DFT results

Task: estimate the r²SCAN+rVV10 result for GaIn2BiI6 [#146].
Answer: mean Bader atomic volume of bismuth 24.7 Å³, mean Bader atomic volume of indium 35.3 Å³, mean Bader atomic volume of gallium 21.9 Å³ and mean Bader atomic volume of iodine 50.6 Å³

Task: estimate the r²SCAN+rVV10 result for NbTeS4 [P-1].
Answer: mean Bader atomic volume of niobium 12.1 Å³, mean Bader atomic volume of tellurium 32.3 Å³ and mean Bader atomic volume of sulfur 24.8 Å³

Q: What does r²SCAN give for ZnCuCa [#62]?
A: The mean Bader atomic volume of calcium is 14.3 Å³, the mean Bader atomic volume of copper is 22.1 Å³ and the mean Bader atomic volume of zinc is 21.6 Å³.

Task: estimate the r²SCAN result for VTiAgO5 [#15].
Answer: mean Bader atomic volume of silver 18.2 Å³, mean Bader atomic volume of titanium 6.9 Å³, mean Bader atomic volume of vanadium 7.4 Å³ and mean Bader atomic volume of oxygen 13.6 Å³

Task: estimate the r²SCAN+rVV10 result for C12H10Cd2N16 [P-1].
Answer: mean Bader atomic volume of cadmium 15.7 Å³, mean Bader atomic volume of carbon 9.5 Å³, mean Bader atomic volume of nitrogen 14.6 Å³ and mean Bader atomic volume of hydrogen 6.1 Å³

Q: What does r²SCAN give for Pd2GeAs [#26]?
A: The mean Bader atomic volume of palladium is 16.7 Å³, the mean Bader atomic volume of germanium is 15.7 Å³ and the mean Bader atomic volume of arsenic is 17.5 Å³.

Task: estimate the r²SCAN+rVV10 result for Na2LaAcTe4 [P2/m].
Answer: mean Bader atomic volume of sodium 10.5 Å³, mean Bader atomic volume of lanthanum 23.8 Å³, mean Bader atomic volume of actinium 27.1 Å³ and mean Bader atomic volume of tellurium 52.5 Å³

Task: estimate the r²SCAN result for Bi2Pd7 [#136].
Answer: mean Bader atomic volume of palladium 16.5 Å³ and mean Bader atomic volume of bismuth 18.8 Å³

Q: What does r²SCAN give for CeRh2As2 [P4/nmm]?
A: The mean Bader atomic volume of cerium is 20.0 Å³, the mean Bader atomic volume of rhodium is 18.1 Å³ and the mean Bader atomic volume of arsenic is 17.5 Å³.

Q: What does r²SCAN give for Co3MnTi4 [#123]?
A: The mean Bader atomic volume of titanium is 9.8 Å³, the mean Bader atomic volume of manganese is 16.2 Å³ and the mean Bader atomic volume of cobalt is 16.7 Å³.

Task: estimate the r²SCAN result for Al4Tc [#8].
Answer: mean Bader atomic volume of technetium 34.6 Å³ and mean Bader atomic volume of aluminum 10.3 Å³

Task: estimate the r²SCAN result for LaMgAg2 [Fm-3m].
Answer: mean Bader atomic volume of lanthanum 22.8 Å³, mean Bader atomic volume of magnesium 9.3 Å³ and mean Bader atomic volume of silver 31.2 Å³

Task: estimate the r²SCAN+rVV10 result for Ra4Te3Se [#65].
Answer: mean Bader atomic volume of radium 34.5 Å³, mean Bader atomic volume of tellurium 57.6 Å³ and mean Bader atomic volume of selenium 49.1 Å³

Q: What does r²SCAN+rVV10 give for Tl3LaCe2Se6 [C2/m]?
A: The mean Bader atomic volume of thallium is 31.9 Å³, the mean Bader atomic volume of lanthanum is 22.2 Å³, the mean Bader atomic volume of cerium is 21.5 Å³ and the mean Bader atomic volume of selenium is 35.6 Å³.

Q: What does r²SCAN+rVV10 give for FeEr7I12 [#148]?
A: The mean Bader atomic volume of erbium is 17.8 Å³, the mean Bader atomic volume of iron is 29.2 Å³ and the mean Bader atomic volume of iodine is 45.9 Å³.

Task: estimate the r²SCAN result for Nb5Ta2Ti2 [#2].
Answer: mean Bader atomic volume of titanium 12.9 Å³, mean Bader atomic volume of tantalum 19.9 Å³ and mean Bader atomic volume of niobium 18.9 Å³